BrHORb₂ (P2₁/m) / PBEsol / static dielectric constant: 6.6
WZrSi₂ (tungsten zirconium silicide) (Imm2) / HSE06 / theoretical band gap: 0.00 eV
Se₂TeZn₃ (P3m1) / PBEsol+U+D4 / hole mass (harmonic mean over directions): 0.223 m_e / shear modulus (Hill average): 26.59 GPa / Young's modulus (Hill average): 69.72 GPa / elastic constant C11: 103.2 GPa / elastic constant C12: 42.99 GPa
CsScTe₂ (cesium scandium telluride) (R3̄m) / LDA / mean electron effective mass: 0.46 electron masses
LiSrZnF₆ (lithium strontium zinc fluoride) (P312), +1.5% biaxial strain in the (0001) plane / HISS / density of states within about 0.2 eV of the Fermi level: 0.983 states/eV per atom / energy relative to the unstrained cell: 1.603 meV/atom / mean in-plane stress, positive in tension: 1.205 GPa
BeCd₂STe₂ (Cm) / PET-OMAD-S (machine-learned potential) / formation energy: -0.47 eV per atom
CaScS₂ (calcium scandium sulfide) (P4/mmm) / TM / density of states within about 0.2 eV of the Fermi level: 0.352 states/eV per atom / mean Fermi velocity: 6.253 10⁵ m/s
intermetallic PbSn (Pmma) / LDA / density of states within about 0.2 eV of the Fermi level: 0.211 states/eV per atom / mean Fermi velocity: 6.859 10⁵ m/s
TiNi2Pt2 (C2/m) / SevenNet-l3i5 (machine-learned potential) / volume: 13.7 Å³ per atom
intermetallic BaSrGa₄ (F4̄3m) / r2SCAN / formation energy: -0.41 eV per atom
LaAuNiZn (R3m) / r2SCAN / density of states within about 0.2 eV of the Fermi level: 0.560 states/eV per atom / mean Fermi velocity: 4.888 10⁵ m/s / Drude plasma energy (mean over directions): 4.754 eV / Drude plasma energy (in the basal plane): 5.208 eV / Drude plasma energy (along c): 3.681 eV / resistivity times mean free path, ρλ (mean over directions): 13.18 10⁻¹⁶ Ω m²
RuMo3CN (Imm2) / r2SCAN / volume: 12.1 Å³ per atom